First-principles data

crystal; system; theory; minimum C-Y distance between adsorbate C and surface Y [Å]; largest Co-C bond length change upon adsorption [Å]; largest-magnitude change in C-C bond length on adsorption (signed) [Å]
CoCp2 adsorbed on fluorinated bixbyite Y2O3(111), with 3.1 bridging F per nm²; non-dissociative adsorption, θ = 0.52 nm⁻²; r2SCAN+rVV10; 2.96; -0.069; -0.035